With r2SCAN meta-GGA, we obtain for a neutral W-on-Mo antisite defect (next to 5 Ge and 5 Si) in tetragonal WMo<sub>3</sub>Ge<sub>4</sub>Si<sub>4</sub> [P4mm, #99] (24-atom cell) a DOS within ~0.4 eV of E<sub>F</sub> of 0.145 states/eV per atom. Calculations on a Pb atom occupying an As lattice site (site 2 of 2) in hexagonal titanium arsenide (TiAs) [P6<sub>3</sub>/mmc, #194] (1 in 16) with DFT (PBE) yield a DOS within ~0.4 eV of E<sub>F</sub> of 0.575 states/eV per atom. With DFT (PBEsol), we obtain for Sr substituting for Ba in Ba2CaOsO6 [Fm-3m] (1 in 8) (remark: not the ground state) a DOS within ~0.4 eV of E<sub>F</sub> of 0.423 states/eV per atom, a spin polarization ratio near the Fermi energy of 46.66 %, a total magnetic moment per cell of 6.986 μB and a maximum local spin moment of 1.104 μB. Calculations on HfTaZr6Si8 [Pm] with r2SCAN meta-GGA yield a DOS within ~0.4 eV of E<sub>F</sub> of 0.295 states/eV per atom. With SCAN, we obtain for a neutral missing Cu atom in L12 AuCu<sub>3</sub> (32-atom cell) a DOS within ~0.4 eV of E<sub>F</sub> of 0.289 states/eV per atom. With AM05, we obtain for a Sb atom occupying a Si lattice site in tetragonal YRu<sub>2</sub>Si<sub>2</sub> [I4/mmm, #139] (1 in 10) a DOS within ~0.4 eV of E<sub>F</sub> of 0.498 states/eV per atom. With PBE+D3(BJ), we obtain for a Cl atom occupying a S lattice site (next to 3 Ti) in trigonal TiVS<sub>2</sub>Se<sub>2</sub> [P3m1, #156] (25% Cl) a DOS within ~0.4 eV of E<sub>F</sub> of 0.428 states/eV per atom, a spin polarization ratio near the Fermi energy of -6.00 %, a total magnetic moment per cell of 2.499 μB and a maximum local spin moment of 0.827 μB. Calculations on an Al atom occupying a Sn lattice site (next to 6 As) in cubic Sn<sub>4</sub>As<sub>3</sub>P [Pm-3m, #221] (1 in 16) with DFT (PBE) yield a DOS within ~0.4 eV of E<sub>F</sub> of 0.365 states/eV per atom.